With PBE, we obtain for the (100) face of MoGeSi (#107) (6.6 Å slab) a vacuum work function of 4.62 eV. Calculations on the (100) face of Ti7C2N5 (#12) (9.4 Å slab) with PET-OMat-S (machine-learned potential) yield a surface formation energy of 1.88 J m⁻². With PBEsol, we obtain for the (0001) face of hexagonal lanthanum sesquioxide (12.1 Å slab) an electron affinity of 1.54 eV. Experimentally, La2O3 (P-3m1) has an electron affinity of 1.9 eV. Calculations on the (111) face of triiron silicide (#221) (6.2 Å slab) with PBE yield a surface formation energy of 1.85 J m⁻².